First-principles data

V-doped SiGe (F-43m, 6.25% of Si sites substituted, 1.5×10²¹ cm⁻³) (ordered alloy, periodic array of neutral dopants, at the undoped r2SCAN lattice, no spin-orbit coupling) was studied in LAK on r2SCAN geometries (remark: not checked against measurements), where its mean energy of the minority-spin V d level in the conduction band (above the valence band edge) equals 2.61 eV, its bottom of the minority-spin V d level in the conduction band (above the valence band edge) equals 1.61 eV, its top of the minority-spin V d level in the conduction band (above the valence band edge) equals 3.93 eV, its filling of the minority-spin V d level in the conduction band equals 0.0 % and its share on V of the minority-spin V d level in the conduction band equals 43 %.